DD-r2SCAN + one-dimensional multiphonon theory with HSE06 coupling run on GaAs, osmium atom occupying a gallium lattice site (OsGa), M_tot = 1 μ_B at q = 0, M_tot = 2 μ_B at q = -1 (remark: the spin is unsure; other routes probably dominate; such values missed their lab check badly, and real capture can be far faster) finished: electron capture cross-section σ_n at 300 K via direct multiphonon emission, defect charge q = 0 before capture = 1.6e-19 cm²
LDA on r2SCAN+rVV10 geometries run on substrate-free HfO2 film with a thickness of 6 cation layers, cut parallel to the (111) plane of the polar Pca21 crystal, polar axis c, with 1 × (OH⁻ added on the positive face and H⁺ added on the negative face), doped with 1 La for Hf and 1 interstitial H per 45 Å² cell, dopants in the outermost cation layer at the polarization's negative face (remark: the same calculation in r2SCAN+rVV10 missed its lab check) finished: segregation energy relative to the film center (negative if favorable) = -2.211 eV per La
binary-encounter-Bethe (BEB) theory on G0W0 levels//ωB97X-D3(BJ) run on gaseous SiF3(dmp), name: (3-dimethylaminopropyl)trifluorosilane (remark: not checked against measurements) finished: rate coefficient for ionization by electron impact (Maxwell–Boltzmann distribution, k_BT_e = 2 eV) = 2.1e-16 m³/s, rate coefficient for ionization by electron impact (Maxwell–Boltzmann distribution, k_BT_e = 3 eV) = 2.3e-15 m³/s, rate coefficient for ionization by electron impact (Maxwell–Boltzmann distribution, k_BT_e = 5 eV) = 1.9e-14 m³/s, rate coefficient for ionization by electron impact (Maxwell–Boltzmann distribution, k_BT_e = 10 eV) = 1.2e-13 m³/s
binary-encounter-Bethe (BEB) theory on G0W0 levels//ωB97X-D3(BJ) run on gaseous MgCl(NCO), name: chloro(isocyanato)magnesium (remark: this method missed its lab check) finished: total electron ionization (EI) cross-section maximum = 10.5 Å²
RPBE on rescaled r2SCAN geometries run on OsSi (#221), freestanding 1.1 nm thick membrane with (111) surface orientation, made, 13 atomic planes, both outermost planes Si, [10-1] transport at 300 K (remark: not checked against measurements) finished: width-normalized ballistic conductance = 8.43 G₀/nm, ballistic conductance per unit area = 0.586 ×10¹⁵ S/m², bulk-normalized ballistic conductance per area = 1.22, σ/σ_bulk (same constant τ) = 0.838
rev-vdW-DF2//r2SCAN+rVV10 run on Br-Si(111) surface with each top Si atom singly terminated, etch step (*Si)3SiBr + H2O(g) → (*Si)2SiBr(OH) + *SiH (H2O breaking the Si-Si back bond), 1.15 nm² surface cell (remark: r2SCAN+rVV10 missed its lab check on barriers; a higher saddle may lie on the way) finished: activation energy from the adsorbed state = 2.67 eV, overall energy barrier (largest rise from any state to a later one) = 2.67 eV
r2SCAN ΔSCF on r2SCAN+rVV10 geometries run on Co(0001) (clean surface), S atom (in F2S; bonded to 2 F, and to 3 Co of the surface) of reacted SF4 (split into F2S (on Co) and 2 × F (on Co)), adsorption density 1.19 nm⁻² (remark: not checked against measurements; other products may be lower) finished: work-function-corrected S 2p3/2 binding energy shift vs. S with 4 bonded F neighbours in SF4 vapour (Φ of the adsorbate-free surface added) = -7.83 eV, S 2p3/2 binding-energy shift excluding final-state relaxation, with the pre-adsorption surface work function added (reference: S bonded to 4 F in gas-phase SF4) = -2.98 eV, final-state (FS) term of the S 2p3/2 CLS (ref. S bound to 4 F in SF4 gas, adsorbate-free surface WF added) = -4.85 eV
HSE06 hybrid DFT run on Al2MgO4 spinel, tantalum atom occupying an aluminum lattice site (TaAl) finished: photoluminescence linewidth at 300 K for recombination of a valence-band hole with the defect in charge state +1 = 0.79 eV
G0W0@ωB97X-D3(BJ)//ωB97X-D3(BJ) run on gaseous LaCl3(AsH3), name: (arsine)trichlorolanthanum (remark: not checked against measurements) finished: binding energy of the occupied level numbered 7 from the HOMO, degenerate sets counted once = 22.0 eV, binding energy of the occupied level numbered 8 from the HOMO, degenerate sets counted once = 22.9 eV, binding energy of the occupied level numbered 9 from the HOMO, degenerate sets counted once = 23.5 eV, binding energy of the occupied level numbered 10 from the HOMO, degenerate sets counted once = 26.7 eV, binding energy of the occupied level numbered 11 from the HOMO, degenerate sets counted once = 27.0 eV
r2SCAN meta-GGA run on boundary diffusion of H in fcc Ir along the Σ11 (113)[1-10] symmetric tilt boundary (remark: this method missed its lab check) finished: H_i migration barrier, [1-10] direction = 0.11 eV, H_i migration barrier, [33-2] direction = 0.57 eV
r2SCAN+rVV10 run on polar orthorhombic Hf0.25Zr0.75O2 (space group 29) with cation-site Sc at 12.5% and compensating O vacancies on 3.12% of the O sublattice, stress-free, single Zr21Hf7Sc4O62 special quasirandom structure, collective polarization reversal through the Pbcm intermediate with oxygen crossing the cation planes finished: average displacement of the anions with respect to the cations = 0.792 Å, mean effective charge of an anion over its switching displacement = -2.01 e
HSE06 on r2SCAN+rVV10 geometries run on perovskite SrZrO3 with 2 substitutional Bi_Sr and 1 V_Sr in 8 formula units, lowest-energy ordering sampled, stress-free Pm structure (remark: not checked against measurements) finished: calculated energy band gap = 4.81 eV